First-principles data

DFT (r2SCAN) run on monoclinic Hf1 Si2 (space group C2/c), calcium-for-hafnium substitution, sublattice concentration 1/10 finished: substitution energy = 1.48 eV